Task: estimate the HSE06 result for tetragonal BaF8MgPb2 (P4mm, No. 99).
Answer: computed band gap 5.48 eV

Q: What does DD-r2SCANH give for monoclinic MgP4 (P21/c, No. 14)?
A: The DD-r2SCANH minimum direct gap minus fundamental gap is 0.07 eV.

Task: estimate the r2SCAN+D4 result for triclinic Cl5ScZr4 (P-1, No. 2).
Answer: computed band gap 0.00 eV

Q: What does r2SCAN+U give for triclinic Ag6F9V2 (P-1, No. 2)?
A: The volume per atom is 14.1 Å^3/atom.

Q: What does r2SCAN+rVV10 give for orthorhombic Br2S (Aea2, No. 41)?
A: The computed band gap is 1.70 eV.

Q: What does r2SCAN+rVV10 give for cubic LiSbZn?
A: The ρ is 5.12 g cm⁻³, the E_hull (compound itself excluded from the hull) is 15 meV per atom and the atomisation energy per atom is 2.46 eV per atom.
Experimentally, LiSbZn (GaGeLi type, P63mc) has a density of 5.222 g/cm³.

Task: estimate the r²SCAN result for rhombohedral CsF3Tl (R-3, No. 148).
Answer: electronic contribution to the dielectric constant from r2SCAN 2.88

Q: What does r²SCAN give for Co8PdS8 (Fm-3m)?
A: The heat of formation is -0.43 eV per atom.